[ωB97X-D3(BJ)] gaseous ZrCpMe3⁺, doublet, cation of: (cyclopentadienyl)trimethylzirconium: shortest Zr–C bond length (central atom to ligand) = 2.172 Å, longest centre–ligand distance r_max(Zr–C) = 2.556 Å, θ_C-Zr-C = 105 deg, smallest C–Zr–Cp bond angle = 111 deg, maximum C–Zr–Cp angle = 119 deg
[r²SCAN-D4//PBE0-D3(BJ)] gas-phase reaction Rh(allyl)3 → Rh(allyl)2 + allyl (remark: not checked against measurements): enthalpy of bond dissociation at 298 K = 191.0 kJ mol⁻¹
[r2SCAN] a-InGaZnO4, O atom (bonded to 1 Ga and 3 Zn; 3.48 Å from the defect) at an O vacancy holding one H (charge +1; as H on metal; the missing O was bonded to 3 In and 1 Zn; nearest metals Zn at 2.1 Å, In at 2.1 Å, In at 2.6 Å, In at 2.8 Å and Ga at 3.0 Å) (remark: such values missed their lab check; a learned potential made the glass; the structure isn't a minimum in HSE06): ¹⁷O QCC (C_Q) = 2.68 MHz, asymmetry η_Q of the quadrupole coupling tensor = 0.52
[r2SCAN] O vacancy near the interface of amorphous Al2O3 on the (001) surface of bixbyite In2O3, 5.1 Å into the amorphous Al2O3 from interface 2, total charge +1, reaction: H in the O vacancy → the vacancy + H on a nearby anion (remark: one path at one site in one model; an end point may not be fully relaxed; not checked against measurements): barrier for the forward reaction = 2.63 eV